Simulation summary

Formula  System  Functional  Remark  Excess specific resistance relative to the clean boundary [fΩ m²]  Specific resistance [fΩ m²]  Electron reflection coefficient R (mean) [%]  Landauer–Büttiker conductance per unit area [×10¹⁵ S/m²]
fcc Cu asymmetric Σ75 grain boundary (3 -4 0)/(2 -11 10) (52.2°) with interstitial H  site ranked 1 of 151 from the most stable by a learned potential, 1.04 solute atoms per nm²  LAK + Landauer transport  the same calculation in r2SCAN missed its lab check on pure metals' clean boundaries; may depend on the cell's size; may not be converged  0.013  0.215  20.1  0.9322
interstitial B at the Σ3 (112)[1-10] symmetric tilt grain boundary in CsCl-type RuAl  1.15 solute atoms per nm²  PBEsol + Landauer transport  the same calculation in r2SCAN missed its lab check on pure metals' clean boundaries; may not be converged  0.036  0.658  47.3  0.7195
Si at the Σ11 STGB (boundary plane (113), tilt axis [1-10]) in fcc Rh  substituting for Rh, 2.78 solute atoms per nm²  PBEsol + Landauer transport  the same calculation in r2SCAN missed its lab check on pure metals' clean boundaries; may not be converged  0.141  0.342  44.5  1.301
Sn at the (11-21)[1-100] symmetric tilt grain boundary in hcp Ru  substituting for Ru, 4.77 solute atoms per nm²  r2SCAN + Landauer transport  this method missed its lab check on pure metals' clean boundaries; the solute changed the boundary's structure; may not be converged  0.309  0.705  52.6  0.7454